V6InSi (space group #200); r2SCAN meta-GGA; average V Bader charge: 0.43 e; average In Bader charge: -1.18 e; average Si Bader charge: -1.41 e
HfPt2Ag (space group I4/mmm); r2SCAN meta-GGA; average Hf Bader charge: 1.93 e; average Pt Bader charge: -0.91 e; average Ag Bader charge: -0.11 e
YZr2Ni9 (space group #123); r2SCAN meta-GGA; average Y Bader charge: 1.50 e; average Zr Bader charge: 1.56 e; average Ni Bader charge: -0.51 e
MgZnPdF6 (space group P-31c); r2SCAN meta-GGA; average Mg Bader charge: 1.79 e; average Zn Bader charge: 1.52 e; average Pd Bader charge: 1.37 e; average F Bader charge: -0.78 e
LaPd3Al2 (space group #63); r2SCAN meta-GGA; average La Bader charge: 1.62 e; average Pd Bader charge: -1.63 e; average Al Bader charge: 1.63 e
ErWO4Br (space group #2); r2SCAN meta-GGA; average Er Bader charge: 2.26 e; average W Bader charge: 3.01 e; average O Bader charge: -1.14 e; average Br Bader charge: -0.71 e
Ti3Rh5 (space group #65); r2SCAN meta-GGA; average Ti Bader charge: 1.52 e; average Rh Bader charge: -0.91 e
TbFe2Ge2 (space group #139); r2SCAN meta-GGA; average Tb Bader charge: 1.56 e; average Fe Bader charge: 0.18 e; average Ge Bader charge: -0.96 e
pentavanadium octasulfide (space group #2); r2SCAN meta-GGA; average V Bader charge: 1.53 e; average S Bader charge: -0.95 e
RbMnHP3O10 (space group C2/c); r2SCAN+U; average Rb Bader charge: 0.92 e; average Mn Bader charge: 1.99 e; average H Bader charge: 0.68 e; average P Bader charge: 3.88 e; average O Bader charge: -1.52 e
CaPd2Zn9 (space group #191); r2SCAN meta-GGA; average Ca Bader charge: 1.26 e; average Pd Bader charge: -0.69 e; average Zn Bader charge: 0.01 e
BaLa2PdO5 (space group #127); r2SCAN meta-GGA; average Ba Bader charge: 1.56 e; average La Bader charge: 2.08 e; average Pd Bader charge: 0.73 e; average O Bader charge: -1.29 e
Pt2CrAl (space group #123); r2SCAN meta-GGA; average Pt Bader charge: -1.48 e; average Cr Bader charge: 0.99 e; average Al Bader charge: 1.97 e
TiV2W (space group #225); r2SCAN meta-GGA; average Ti Bader charge: 1.07 e; average V Bader charge: 0.38 e; average W Bader charge: -1.83 e
Ba2SrSnN (space group #123); r2SCAN+rVV10; average Ba Bader charge: 1.18 e; average Sr Bader charge: 1.36 e; average Sn Bader charge: -1.95 e; average N Bader charge: -1.78 e
C14H8ClCrHgNO3 (space group P21); r2SCAN+rVV10; average Cl Bader charge: -0.52 e